DFT results

HSE06 hybrid DFT run on rhombohedral cadmium mercury zinc sulfide (CdHg2ZnS4) (R3m), neutral vacant S site (Va_S) (next to 3 Cd and 1 Hg), calculated in a cell of 32 atoms finished: calculated widest gap near the Fermi level = 1.634 eV, calculated gap between filled and empty levels = 1.634 eV
r²SCAN0 run on rhombohedral Hg2Zn5S6Te (R3m), neutral vacant S site (Va_S) (site 5 of 6), calculated in a cell of 42 atoms finished: calculated widest gap near the Fermi level = 1.389 eV, calculated gap between filled and empty levels = 1.389 eV
HSE06 hybrid DFT run on Sn2Si5Ge7 (P1), neutral Ge-on-Si antisite (site 1 of 5), 28-atom cell finished: calculated widest gap near the Fermi level = 0.858 eV, calculated gap between filled and empty levels = 0.858 eV
HSE06 hybrid DFT run on tetragonal lithium copper aluminum selenide (LiCuAl2Se4) (I-4), neutral vacant Li site (Va_Li), calculated in a cell of 64 atoms finished: calculated widest gap near the Fermi level = 2.734 eV, largest spin moment on one atom = 0.066 μB
HSE06 hybrid DFT run on weberite-type Gd3TaO7 (C2221), Se replacing O (Se_O) (site 3 of 5), 1 of 28 replaced finished: calculated widest gap near the Fermi level = 3.763 eV, calculated gap between filled and empty levels = 3.763 eV, net spin moment of the cell = 84 μB, largest spin moment on one atom = 6.934 μB
GW (G0W0@HSE06) run on Y2ScAlO6 (R-3), Ti substituting for Sc, 1 in 4 (remark: doubtful) finished: calculated widest gap near the Fermi level = 3.649 eV
DFT (PBEsol) run on tetragonal francium thallium fluoride (Fr4TlF5) (I4), O replacing F (O_F) (5-fold site), 1 of 15 replaced finished: calculated widest gap near the Fermi level = 2.984 eV, calculated gap between filled and empty levels = 0.717 eV
optB88-vdW run on cinnabar-type HgSe, Pb replacing Hg (Pb_Hg), 1 of 12 replaced finished: calculated widest gap near the Fermi level = 0.636 eV, calculated gap between filled and empty levels = 0.636 eV; vs experimental value: undoped HgSe (F-43m): band gap 0.0 eV (zero-gap material)
HSE06 hybrid DFT run on monoclinic Ga4Al3P3As4 (Cm) finished: calculated widest gap near the Fermi level = 2.051 eV, calculated gap between filled and empty levels = 2.051 eV
HSE06+D3(BJ) run on WMoS3Se (Imm2), V substituting for Mo (site 1 of 2), 1 in 4 finished: calculated widest gap near the Fermi level = 0.919 eV, calculated gap between filled and empty levels = 0.000 eV
rVV10 run on 2H-SnS2, Y replacing Sn (Y_Sn), 1 of 9 replaced finished: calculated widest gap near the Fermi level = 0.823 eV, calculated gap between filled and empty levels = 0.000 eV; vs experimental value: SnS2 (P-3m1): band gap 2.1 eV (n-type)
HSE06 hybrid DFT run on NbV2Al (Fm-3m), Mo substituting for Nb, 1 in 8 finished: calculated widest gap near the Fermi level = 1.086 eV, calculated gap between filled and empty levels = 0.000 eV
DD-PBE0 run on trigonal CsCaSbCl6 (P312) finished: calculated widest gap near the Fermi level = 5.894 eV, calculated gap between filled and empty levels = 5.894 eV
HSE06 hybrid DFT run on K2H6SnO6 (R-3) finished: calculated widest gap near the Fermi level = 5.704 eV, calculated gap between filled and empty levels = 5.704 eV
HSE06 hybrid DFT run on rhombohedral magnesium indium oxide (Mg3In2O6) (R3m) finished: calculated widest gap near the Fermi level = 2.852 eV, calculated gap between filled and empty levels = 2.852 eV
HISS run on trigonal Eu2H3Cl (P-3m1) finished: calculated widest gap near the Fermi level = 1.839 eV, calculated gap between filled and empty levels = 1.839 eV, largest spin moment on one atom = 6.813 μB